Computed values

compound; space group; functional; result
orthorhombic KBe2B3O7; Pmn21; r²SCAN; "mean Bader charge (K) 0.89 e; mean Bader charge (Be) 1.76 e; mean Bader charge (B) 2.43 e; mean Bader charge (O) -1.67 e"
orthorhombic intermetallic CoRh6Ga5; Immm; r²SCAN; "mean Bader charge (Co) 0.46 e; mean Bader charge (Rh) -0.64 e; mean Bader charge (Ga) 0.67 e"